Computed values

According to r2SCAN, MoFe6Sb4 (I4/mmm) has a bulk modulus of 78 GPa.
According to r2SCAN, Pt2Hf7N6 (P6_3/mmc) has a D_calc of 14.74 g/cm^3, an E_compound − E_competing phases of 116 meV atom⁻¹, an atomisation energy per atom of 7.30 eV per atom and a DOS at the Fermi level of 0.30 per eV per atom.
According to r2SCAN, Hf4Nb2Pt6In4SnSb (C2) has a D_calc of 12.17 g/cm^3, an E_compound − E_competing phases of 26 meV atom⁻¹, an atomisation energy per atom of 5.72 eV per atom and a DOS at the Fermi level of 0.39 per eV per atom.
At the r2SCAN level, InAl3Sb4 (I-42m) shows a r2SCAN electronic dielectric constant of 11.10.
According to r2SCAN, against HSE06's band edges, a vanadium-for-Al substitution in Sr3Al2P4 (C2/c) has a donor transition level below the conduction band minimum of 1.31 eV, an acceptor CTL w.r.t. VBM of 1.54 eV and a depth of the deepest CTL from the closest band edge of 0.67 eV.
According to r2SCAN, the (11-20) surface of Y3Pt4 (R-3) has a work function Φ of 3.93 eV.
According to r2SCAN+U, CdMnTeO6 (P312) has a bulk modulus of 135 GPa.
At the r2SCAN level, Na3Ge3TaSi2O14 (P1) shows a mean atomic volume of 12.3 Å^3/atom.
At the r2SCAN level, the (105) surface of Y2Pb3O2 (I4/mmm) shows a work function Φ of 3.43 eV.
According to r2SCAN, the (10-16) surface of Ra4CuAsS3 (P-3m1) has an E_surf of 0.41 J/m^2.
According to r2SCAN, a neutral O vacancy in CuSc7O12 (R3) (O-rich) has a defect formation enthalpy ΔHf of 2.05 eV.
According to r2SCAN, a dilute Ge solute in WMo (Cmmm) has an E_sol(Ge) of 0.54 eV, a ΔH_sol(Ge) at saturation of 1.15 eV, a Ge solute misfit volume ΔV of -1.5 Å^3 and a binding energy of the germanium–vacancy complex of 0.59 eV.
At the r2SCAN level, AlTaO4 (I-4m2) shows a bulk modulus of 198 GPa.
According to HSE06, K15O8 (F-43m) has a calculated bandgap of 0.12 eV.
According to r2SCAN, the (001) surface of TaZn2P3 (Cmc2_1) (remark: may be polar) has an E_surf of 0.52 J/m^2.
According to r2SCAN, FeOsAl4 (I4_1/amd) has a mean atomic volume of 13.2 Å^3/atom.
At the r2SCAN+U level, Ca11CuCo8Ge12O48 (C2) shows a bulk modulus of 143 GPa.
According to r2SCAN, Li4YbZn (P-6m2) has a D_calc of 3.66 g/cm^3, an E_compound − E_competing phases of 87 meV atom⁻¹, an atomisation energy per atom of 1.68 eV per atom and a DOS at the Fermi level of 0.72 per eV per atom.
According to r2SCAN, BeSe (R3m) has a mean atomic volume of 17.2 Å^3/atom.
At the r2SCAN+rVV10 level, SrLa2Ni2B2ON2 (I4/mmm) shows a D_calc of 6.62 g/cm^3, an E_compound − E_competing phases of 31 meV atom⁻¹, an atomisation energy per atom of 5.95 eV per atom and a DOS at the Fermi level of 0.38 per eV per atom.
According to r2SCAN, InSe (indium(II) selenide) (R-3m) has a mean atomic volume of 33.8 Å^3/atom.
According to r2SCAN, the (101) surface of ZrFeCo (Imma) has an E_surf of 2.42 J/m^2.
According to r2SCAN, Cs2Ti6O6N3 (P-3) has a D_calc of 3.34 g/cm^3, an E_compound − E_competing phases of 29 meV atom⁻¹, an atomisation energy per atom of 6.10 eV per atom and a DOS at the Fermi level of 0.40 per eV per atom.
At the r2SCAN level, CsAgUTeS2 (Cmcm) shows a heat of formation of -1.27 eV per atom.
At the r2SCAN+rVV10 level, the (20-1) surface of Ca3Sc8In3S16 (C2/m) shows an E_surf of 0.63 J/m^2.
At the r2SCAN level, the (100) surface of MgPtSi (Pnma) shows a work function Φ of 3.34 eV.
At the r2SCAN level, LaCoGe (P4/nmm) shows a D_calc of 7.09 g/cm^3, an E_compound − E_competing phases of 35 meV atom⁻¹, an atomisation energy per atom of 4.78 eV per atom and a DOS at the Fermi level of 0.35 per eV per atom.
At the r2SCAN+rVV10 level, Zn3Ga10As4Te12 (P-43n) shows a heat of formation of -0.43 eV per atom.
At the r2SCAN level, the (20-21) surface of LuAlO3 (lutetium orthoaluminate) (P6_3/mmc) (remark: may be polar) shows an E_surf of 1.31 J/m^2.
According to HSE06, LiBaLaWO6 (R3) has a calculated bandgap of 4.62 eV.
At the HSE06 level, Ga5Cr(BO3)6 (P-1) shows a calculated bandgap of 5.20 eV.
According to r2SCAN, the (211) surface of Os3Ge3As4 (Im-3m) (remark: on (211), next to Os) has a r2SCAN dissociative adsorption energy of H2 (adjacent fragments) of -0.76 eV.